DFT results

amorphous In-Zn oxide (In:Zn = 5:1), O atom (bonded to 3 In and 1 Zn; 3.12 Å from the defect) at an O vacancy (charge 0; the missing O was bonded to 3 In; nearest metals In at 1.9 Å, In at 2.5 Å, In at 2.5 Å, In at 3.1 Å and In at 3.3 Å) by HSE06 on r2SCAN geometries (remark: such values missed their lab check; a learned potential made the glass; it may ionize in a larger cell) => oxygen-17 quadrupolar coupling C_Q 1.16 MHz
a-InGaZnO4 (low density, 4.75 g/cc), O atom (bonded to 1 In and 2 Zn at 1.92 to 2.05 Å), defect-free, quenched sample 4 by r²SCAN (remark: such values missed their lab check; a learned potential made the glass) => oxygen-17 quadrupolar coupling C_Q 3.22 MHz, asymmetry ηQ of the quadrupole coupling tensor 0.88
non-crystalline In-Zn oxide of metal composition In:Zn = 1:1, O atom (bonded to 2 In and 2 Zn; 2.86 Å from the defect) at an O vacancy holding one H (charge +1; as H on metal; the missing O was bonded to 2 In and 1 Zn; nearest metals Zn at 1.9 Å, In at 1.9 Å, In at 2.1 Å, Zn at 3.4 Å and Zn at 3.5 Å) by LAK on r2SCAN geometries (remark: such values missed their lab check; a learned potential made the glass) => oxygen-17 quadrupolar coupling C_Q -2.51 MHz
amorphous In-Ga-Zn-O (In:Ga:Zn = 1:1:2), O atom (bonded to 3 In and 1 Zn; 2.23 Å from the defect) at an O vacancy holding two H (charge 0; as two H on metals; the missing O was bonded to 3 In and 1 Zn; nearest metals In at 2.1 Å, Zn at 2.3 Å, In at 2.5 Å, In at 2.6 Å and Zn at 3.4 Å) by r²SCAN (remark: such values missed their lab check; a learned potential made the glass; includes a lasting rearrangement of the glass) => oxygen-17 quadrupolar coupling C_Q 2.41 MHz, asymmetry ηQ of the quadrupole coupling tensor 0.82
amorphous In-Ga-Zn oxide (In:Ga:Zn = 2:2:1), O atom (bonded to 2 In, 1 Ga and 1 Zn at 1.95 to 2.15 Å), defect-free, quenched sample 6 by LAK on r2SCAN geometries (remark: such values missed their lab check; a learned potential made the glass) => oxygen-17 quadrupolar coupling C_Q -1.85 MHz
amorphous In-Ga-Zn-O (In:Ga:Zn = 10:1:1), O atom (bonded to 3 In and 1 Zn at 1.95 to 2.30 Å), defect-free, quenched sample 1 by r2SCAN with semicore states (remark: such values missed their lab check; a learned potential made the glass) => oxygen-17 quadrupolar coupling C_Q 2.20 MHz
non-crystalline In-Ga oxide of metal composition In:Ga = 1:2, O atom (bonded to 1 In and 2 Ga; to 2 Ga without the defect; 2.81 Å from the defect) at an O vacancy (charge 0; the missing O was bonded to 2 In and 2 Ga; nearest metals Ga at 1.5 Å, In at 1.9 Å, In at 2.3 Å, Ga at 2.5 Å and Ga at 3.4 Å) by LAK on r2SCAN geometries (remark: such values missed their lab check; a learned potential made the glass) => oxygen-17 quadrupolar coupling C_Q -4.23 MHz
amorphous In-Ga-Zn-O (In:Ga:Zn = 5:1:6), O atom (bonded to 1 In and 3 Zn at 1.92 to 2.47 Å), defect-free, quenched sample 3 by HSE06 on r2SCAN geometries (remark: such values missed their lab check; a learned potential made the glass) => oxygen-17 quadrupolar coupling C_Q 3.86 MHz
amorphous In-Ga-Zn-O (In:Ga:Zn = 2:1:1), O atom (bonded to 1 In and 3 Ga; 2.77 Å from the defect) at an O vacancy holding one H (charge +1; as H on metal; the missing O was bonded to 2 Ga and 1 Zn; nearest metals Ga at 1.9 Å, Zn at 1.9 Å, Ga at 2.4 Å, Ga at 2.4 Å and Ga at 3.4 Å) by r²SCAN (remark: such values missed their lab check; a learned potential made the glass) => oxygen-17 quadrupolar coupling C_Q 2.08 MHz, asymmetry ηQ of the quadrupole coupling tensor 0.66
amorphous Ga-Zn oxide (Ga:Zn = 5:1), O atom (neighbours Ga at 1.88 Å (which has 4 O), Ga at 1.98 Å (4 O), Ga at 2.05 Å (5 O), Zn at 2.15 Å (4 O); 3.74 Å from the defect) at an O vacancy holding one H (charge -1; as H on metal; the missing O was bonded to 3 Ga; nearest metals Ga at 1.3 Å, Ga at 2.0 Å, Ga at 2.4 Å, Ga at 3.0 Å and Ga at 3.5 Å) by r²SCAN (remark: such values missed their lab check; a learned potential made the glass; metals trap two of the electrons, and in HSE06 such forms are almost never as stable as charge +1) => oxygen-17 quadrupolar coupling C_Q 2.12 MHz, asymmetry ηQ of the quadrupole coupling tensor 0.66
amorphous In-Ga-Zn oxide (In:Ga:Zn = 4:1:1), O atom (bonded to 3 In and 1 Ga; to 3 In without the defect; 2.66 Å from the defect) at interstitial H (charge -1; as H on metal; nearest metals In at 1.8 Å, Zn at 2.1 Å, In at 2.6 Å, Zn at 2.8 Å and In at 3.0 Å) by HSE06 on r2SCAN geometries (remark: such values missed their lab check; a learned potential made the glass; usually not the lowest form at this charge) => oxygen-17 quadrupolar coupling C_Q -1.39 MHz
non-crystalline In-Zn oxide of metal composition In:Zn = 2:1, O atom (bonded to 3 In and 1 Zn at 2.05 to 2.25 Å), defect-free, quenched sample 2 by r²SCAN (remark: such values missed their lab check; a learned potential made the glass) => oxygen-17 quadrupolar coupling C_Q -1.48 MHz, asymmetry ηQ of the quadrupole coupling tensor 0.77
amorphous In-Ga-Zn oxide (In:Ga:Zn = 3:1:2), O atom (bonded to 2 In, 1 Ga and 1 Zn; to 1 In, 1 Ga and 1 Zn without the defect; 3.27 Å from the defect) at an O vacancy holding one H (charge +1; as H on metal; the missing O was bonded to 3 In; nearest metals In at 2.0 Å, In at 2.3 Å, In at 2.5 Å, Zn at 3.6 Å and In at 3.7 Å) by LAK on r2SCAN geometries (remark: such values missed their lab check; a learned potential made the glass) => oxygen-17 quadrupolar coupling C_Q -3.29 MHz
amorphous In-Ga-Zn-O (In:Ga:Zn = 1:3:2), O atom (bonded to 1 In, 2 Ga and 1 Zn at 1.87 to 2.46 Å), defect-free, quenched sample 7 by r²SCAN (remark: such values missed their lab check; a learned potential made the glass) => oxygen-17 quadrupolar coupling C_Q -2.23 MHz, asymmetry ηQ of the quadrupole coupling tensor 0.83
Ga2O3 (amorphous), O atom (bonded to 3 Ga; to 4 Ga without the defect; 3.96 Å from the defect) at an O vacancy holding one H (charge -1; as H on metal; the missing O was bonded to 3 Ga; nearest metals Ga at 1.1 Å, Ga at 1.6 Å, Ga at 2.5 Å, Ga at 3.1 Å and Ga at 3.4 Å) by HSE06 on r2SCAN geometries (remark: such values missed their lab check; a learned potential made the glass; metals trap two of the electrons, and in HSE06 such forms are almost never as stable as charge +1) => oxygen-17 quadrupolar coupling C_Q 3.51 MHz
amorphous In-Zn oxide (In:Zn = 1:2), O atom (bonded to 3 In and 1 Zn; 3.33 Å from the defect) at an O vacancy (charge +2; the missing O was bonded to 4 In; nearest metals In at 2.4 Å, In at 2.4 Å, In at 2.5 Å, In at 2.7 Å and Zn at 3.0 Å) by LAK on r2SCAN geometries (remark: such values missed their lab check; a learned potential made the glass; the structure isn't a minimum in HSE06) => oxygen-17 quadrupolar coupling C_Q 2.15 MHz
amorphous In-Ga oxide (In:Ga = 3:1), O atom (bonded to 3 In and 1 Ga at 2.00 to 2.18 Å), defect-free, quenched sample 1 by HSE06 on r2SCAN geometries (remark: such values missed their lab check; a learned potential made the glass) => oxygen-17 quadrupolar coupling C_Q -1.66 MHz
amorphous In2O3, O atom (neighbours In at 2.15 Å (which has 6 O), In at 2.18 Å (5 O), In at 2.24 Å (4 O), In at 2.42 Å (5 O); 2.91 Å from the defect) at an O vacancy holding one H (charge +1; as H on metal; the missing O was bonded to 3 In; nearest metals In at 1.9 Å, In at 2.0 Å, In at 2.9 Å, In at 3.6 Å and In at 3.7 Å) by HSE06 on r2SCAN geometries (remark: such values missed their lab check; a learned potential made the glass; the sign means little, as η is near 1) => oxygen-17 quadrupolar coupling C_Q 1.68 MHz, asymmetry ηQ of the quadrupole coupling tensor 0.84
non-crystalline In-Ga oxide of metal composition In:Ga = 2:1, O atom (bonded to 1 In and 3 Ga at 1.83 to 2.42 Å), defect-free, quenched sample 1 by r2SCAN with semicore states (remark: such values missed their lab check; a learned potential made the glass) => oxygen-17 quadrupolar coupling C_Q -3.34 MHz
amorphous In-Ga-Zn-O (In:Ga:Zn = 4:2:3), O atom (bonded to 2 In and 2 Zn; 3.51 Å from the defect) at interstitial H (charge -1; as a hydroxyl; nearest metals Zn at 2.4 Å, Zn at 2.6 Å, Ga at 2.7 Å, In at 2.8 Å and In at 2.8 Å) by r²SCAN (remark: such values missed their lab check; a learned potential made the glass; metals trap two of the electrons, and in HSE06 such forms are almost never as stable as charge +1) => oxygen-17 quadrupolar coupling C_Q 1.55 MHz, asymmetry ηQ of the quadrupole coupling tensor 0.05
amorphous In-Ga-Zn-O (In:Ga:Zn = 5:1:3), O atom (bonded to 3 In and 1 Zn; 3.80 Å from the defect) at an O vacancy holding two H (charge +2; as one H on metal and a hydroxyl; the missing O was bonded to 2 In and 1 Zn; nearest metals In at 2.0 Å, In at 2.1 Å, Zn at 2.3 Å, In at 3.2 Å and Zn at 3.3 Å) by HSE06 on r2SCAN geometries (remark: such values missed their lab check; a learned potential made the glass) => oxygen-17 quadrupolar coupling C_Q -2.42 MHz
amorphous In-Ga-Zn-O (In:Ga:Zn = 2:3:1), O atom (bonded to 1 In and 2 Ga; 3.84 Å from the defect) at interstitial H (charge -1; as a hydroxyl; nearest metals Zn at 2.4 Å, In at 2.5 Å, In at 2.5 Å, In at 2.6 Å and In at 2.9 Å) by r²SCAN (remark: such values missed their lab check; a learned potential made the glass; metals trap two of the electrons, and in HSE06 such forms are almost never as stable as charge +1; includes a lasting rearrangement of the glass; the sign means little, as η is near 1) => oxygen-17 quadrupolar coupling C_Q 5.57 MHz, asymmetry ηQ of the quadrupole coupling tensor 0.92
amorphous In-Ga-Zn oxide (In:Ga:Zn = 1:4:1), O atom (bonded to 3 Ga; 3.97 Å from the defect) at an O vacancy (charge +2; the missing O was bonded to 3 Ga; nearest metals Ga at 1.8 Å, Ga at 2.1 Å, Ga at 2.3 Å, In at 2.8 Å and Ga at 3.3 Å) by r²SCAN (remark: such values missed their lab check; a learned potential made the glass; includes a lasting rearrangement of the glass) => oxygen-17 quadrupolar coupling C_Q 5.31 MHz, asymmetry ηQ of the quadrupole coupling tensor 0.32
non-crystalline In-Ga oxide of metal composition In:Ga = 1:5, O atom (bonded to 1 In and 2 Ga; 2.55 Å from the defect) at an O vacancy holding two H (charge +2; as one H on metal and a hydroxyl; the missing O was bonded to 1 In and 3 Ga; nearest metals Ga at 1.9 Å, Ga at 2.2 Å, Ga at 2.3 Å, In at 2.5 Å and Ga at 3.6 Å) by LAK on r2SCAN geometries (remark: such values missed their lab check; a learned potential made the glass) => oxygen-17 quadrupolar coupling C_Q 4.96 MHz